At the r²SCAN level, substitutional Ni on the Zn site (NiZn) (8-fold site) in orthorhombic Ca5Zn3 (Fmmm, orthorhombic) (1 in 12) shows an a of 10.93 Å, a b lattice parameter of 10.94 Å, a c-axis length of 15.52 Å, a ⟨dNN⟩ (dopant site, 8-fold coordination) of 3.147 Å and a volumetric strain based on volume per atom of -1.494 %.

In the lab, bulk YGe (Cmcm) shows a band gap of 0 eV (metallic, no gap). According to PBEsol+D3(BJ), the (100) surface of CrB-type YGe (Cmcm) (6.4 Å film) has a calculated Eg of 0.0 eV.